Task: estimate the rev-vdW-DF2 result for Ru(dmpd)2 adsorbed on Ru(10-15) precovered with 11.8 H per nm² (1.69 nm² cell, dmpd: 2,4-dimethylpentadienyl) (remark: an adsorbed state may be short-lived).
Answer: shortest adsorbate-surface Ru-Ru bond length 2.78 Å, minimum adsorbate–surface C–Ru distance 2.14 Å, minimum adsorbate–surface H–Ru distance 1.91 Å, length of the longest Ru-C bond within the adsorbed species 2.28 Å, longest C-C bond length in the adsorbate 1.52 Å and intra-adsorbate C–H bond length 1.23 Å